(cyclopentadienyl)tris(dimethylamido)hafnium adsorbed on a full inhibitor layer of butyltrihydroxysilane (bound by Si(nBu)(OH)3 + H* → SiC4H11O2* + H2O; 2.8 per nm²) on amorphous SiO2 with 4.1 OH per nm² (1.45 nm² cell) was studied in transition-state theory on optB88-vdW//r2SCAN+rVV10 (remark: not checked against measurements; one patch of a glass that a learned potential made; the slab has a lower form; with estimated vibrations), where its Arrhenius desorption activation energy of the intact molecule at 250 °C equals 1.21 eV, its log10 k_des (k_des in s⁻¹) for desorption of the intact molecule at 150 °C equals 4.6, its log10 k_des (k_des in s⁻¹) for desorption of the intact molecule at 250 °C equals 7.4 and its log10 k_des (k_des in s⁻¹) for desorption of the intact molecule at 350 °C equals 9.3.